{"compound": "TiN(111) bearing a full monolayer of O on the next N sites, one third of them capped with H, vs. amorphous SiO2 at 4.1 OH/nm²", "system": "initial uptake of HfCl4 after the inhibitor acetic acid (100 Pa; a layer with a one-molecule gap in each cell wherever it stays), partial pressure of the precursor: 10 Pa", "method": "transition-state theory on rev-vdW-DF2//r²SCAN+rVV10 (no better than guessing on published processes)", "remark": "this method missed its lab check on sticking probabilities; first steps on ideal surfaces, not a film's selectivity; one patch of a glass that a learned potential made; the slab has a lower form; this approach missed its lab check on selectivity; uptake on SiO2 may be too low; uptake on oxidised TiN is rough", "log10 of the uptake rate on oxidised TiN over that on SiO2 (150 °C)": 1.4}